{"compound": "GaAl₅As₆", "space_group": "P4̄m2", "system": "neutral gallium antisite on the aluminum site (Ga_Al) (site 2 of 3), 48-site supercell", "method": "DFT-HSE06", "theoretical widest gap near the Fermi level [eV]": 2.069, "theoretical gap between filled and empty levels [eV]": 2.069}
{"compound": "MnNiSe₂O₈", "space_group": "P3̄m1", "system": "neutral selenium vacancy defect (v_Se), 36-site supercell", "method": "DD-RSH-CAM", "remark": "not the ground state; doubtful", "theoretical widest gap near the Fermi level [eV]": 3.395, "theoretical gap between filled and empty levels [eV]": 3.395, "net spin moment of the cell [μB]": 15}